Computed values

compound & space group & method & computed Eg [eV] \\
\hline
SrCdB8O14 & Pm & hybrid DFT (HSE06) & 5.2 \\
Mg₄YTe₆ & P3̄m1 & DFT (r2SCAN) & 0.0 \\